With r2SCAN, we obtain for NiRb3H6 in Fm-3m, No. 225 a mass per unit volume of 3.317 g/cc, a nearest-neighbor distance averaged over all atoms of 1.996 Å, a unit-cell parameter a of 8.631 Å and an average nearest-neighbor distance at the 6-coordinate Ni site of 1.571 Å.